Computed values

Compound, Space group, System, Functional, Intraband plasma frequency [eV]
BaGaSi, "P-6m2, no. 187", -, "r²SCAN, from the optical spectrum", 3.48
AgWO3, "Pm-3m, no. 221", -, "r²SCAN, from the optical spectrum", 5.10
AgBrCl, "P-1, no. 2", "wavelength: 633, thickness: 10", "r²SCAN, from the optical spectrum", 3.34
Mg2HfRu2, I4/mmm, -, "r²SCAN, from the optical spectrum", 4.33